First-principles data

## H2PbAlO2F3 [P-1], N substituting for O (3-fold site), 1 in 8
DFT-PBEsol results
remark: doubtful: the result may have an error that comes from the set-up or the analysis
largest spin moment on one atom: 0.215 μB

## CsCrVCl6 [P312], (11-20) surface, 6.2 Å film
DFT-PBEsol results
largest spin moment on one atom: 3.249 μB

## Bi2CeLi3 [#12]
DFT-PBEsol results
largest spin moment on one atom: 0.920 μB

## BiCrF6 [#148]
DFT-r2SCAN results
largest spin moment on one atom: 2.551 μB